Calculated properties

transition-state theory on r²SCAN+rVV10 run on a single Pd adatom at a B step (with a triangular microfacet) of Al(111) (remark: this method missed its lab check on barriers; the adatom is metastable, as it's lower once it enters or rearranges the surface) finished: Γ_edge per path for hops along the step foot at 25 °C = 75 s⁻¹, Γ_edge per path for hops along the step foot at 100 °C = 9700 s⁻¹, Γ_edge per path for hops along the step foot at 250 °C = 2.4e+06 s⁻¹, Γ_edge per path for hops along the step foot at 400 °C = 5.3e+07 s⁻¹
transition-state theory on r²SCAN+rVV10 run on a single Ti adatom at a close-packed step of Au(100) (remark: this method missed its lab check on barriers; the adatom is metastable, as it's lower once it enters or rearranges the surface; a lower route may have been missed) finished: Γ_edge per path for hops along the step foot at 25 °C = 8700 s⁻¹, Γ_edge per path for hops along the step foot at 100 °C = 490000 s⁻¹, Γ_edge per path for hops along the step foot at 250 °C = 4.8e+07 s⁻¹, Γ_edge per path for hops along the step foot at 400 °C = 6.1e+08 s⁻¹
transition-state theory on r²SCAN+rVV10 run on single In adatom at a close-packed step of Ag(100) (remark: this method missed its lab check on barriers) finished: Γ_edge per path for hops along the step foot at 25 °C = 2.8e+08 s⁻¹, Γ_edge per path for hops along the step foot at 100 °C = 1.7e+09 s⁻¹, Γ_edge per path for hops along the step foot at 250 °C = 1.3e+10 s⁻¹, Γ_edge per path for hops along the step foot at 400 °C = 4e+10 s⁻¹